With DFT (r2SCAN), we obtain for Fe4VTiSi2 in No. 166 (no spin) a crystal density of 7.13 g/cm^3, a cohesive energy (E_coh) of 5.06 eV/atom and a density of states at the Fermi level of 1.238 per eV per atom.
With DFT (r2SCAN), we obtain for LiK8Te in No. 129 a crystal density of 1.19 g/cm^3 and a cohesive energy (E_coh) of 1.43 eV/atom.
Calculations on SnAs2Te4 in No. 166 with r2SCAN+rVV10 yield a crystal density of 6.35 g/cm^3 and a cohesive energy (E_coh) of 2.86 eV/atom.
With r2SCAN+rVV10, we obtain for CoBe2Te3 in No. 44 a crystal density of 5.40 g/cm^3, an energy relative to the most stable decomposition products of 78 meV per atom and a cohesive energy (E_coh) of 3.66 eV/atom.